{"compound": "C₂₄H₂₄F₆PS₁₆", "space_group": "P1̄, No. 2", "method": "r2SCAN+rVV10", "electrons per atom (filled shells, C 2p)": 2.6, "band centre from the Fermi level (filled shells, C 2p) [eV]": -6.45, "electrons per atom (filled shells, H 1s)": 0.6, "band centre from the Fermi level (filled shells, H 1s) [eV]": -6.45, "electrons per atom (filled shells, P 3p)": 0.8, "band centre from the Fermi level (filled shells, P 3p) [eV]": -9.63}
{"compound": "TiAg₃", "space_group": "P4/nmm, No. 129", "method": "r2SCAN", "electrons per atom (filled shells, Ti 3d)": 2.9, "band centre from the Fermi level (filled shells, Ti 3d) [eV]": -1.30, "electrons per atom (filled shells, Ag 4d)": 9.9, "band centre from the Fermi level (filled shells, Ag 4d) [eV]": -4.86}
{"compound": "Rb₃Ac(AsO₄)₂", "space_group": "P3̄m1, No. 164", "method": "r2SCAN", "electrons per atom (filled shells, Rb 4p)": 5.9, "band centre from the valence band top (filled shells, Rb 4p) [eV]": -9.04, "electrons per atom (filled shells, Ac 6d)": 1.2, "band centre from the valence band top (filled shells, Ac 6d) [eV]": -3.02, "electrons per atom (filled shells, Ac 5f)": 0.5, "band centre from the valence band top (filled shells, Ac 5f) [eV]": -2.16}
{"compound": "C₁₁H₁₁AgN₂O₃S", "space_group": "P1̄, No. 2", "method": "r2SCAN+rVV10", "electrons per atom (filled shells, Ag 4d)": 9.8, "band centre from the valence band top (filled shells, Ag 4d) [eV]": -2.33, "electrons per atom (filled shells, C 2p)": 2.7, "band centre from the valence band top (filled shells, C 2p) [eV]": -5.30, "electrons per atom (filled shells, O 2p)": 4.9, "band centre from the valence band top (filled shells, O 2p) [eV]": -3.52}
{"compound": "Y₁₀FeAl₃", "space_group": "P6₃/mmc, No. 194", "method": "r2SCAN", "electrons per atom (filled shells, Y 4d)": 2.0, "band centre from the Fermi level (filled shells, Y 4d) [eV]": -1.19, "electrons per atom (filled shells, Fe 3d)": 6.9, "band centre from the Fermi level (filled shells, Fe 3d) [eV]": -1.81, "electrons per atom (filled shells, Al 3p)": 2.4, "band centre from the Fermi level (filled shells, Al 3p) [eV]": -1.83}
{"compound": "Y6CoCu5", "space_group": "Immm", "method": "r2SCAN", "electrons per atom (filled shells, Y 4d)": 2.3, "band centre from the Fermi level (filled shells, Y 4d) [eV]": -1.93, "electrons per atom (filled shells, Co 3d)": 7.8, "band centre from the Fermi level (filled shells, Co 3d) [eV]": -1.92, "electrons per atom (filled shells, Cu 3d)": 9.7, "band centre from the Fermi level (filled shells, Cu 3d) [eV]": -3.15}
{"compound": "SrCaS₂", "space_group": "P6₃/mmc, No. 194", "method": "r2SCAN+rVV10", "electrons per atom (filled shells, S 3p)": 5.5, "band centre from the valence band top (filled shells, S 3p) [eV]": -1.46}
{"compound": "TlBi₃O₄I₂", "space_group": "Amm2, No. 38", "method": "r2SCAN", "electrons per atom (filled shells, Bi 6p)": 1.5, "band centre from the valence band top (filled shells, Bi 6p) [eV]": -3.75, "electrons per atom (filled shells, O 2p)": 5.0, "band centre from the valence band top (filled shells, O 2p) [eV]": -3.03, "electrons per atom (filled shells, I 5p)": 5.4, "band centre from the valence band top (filled shells, I 5p) [eV]": -1.40}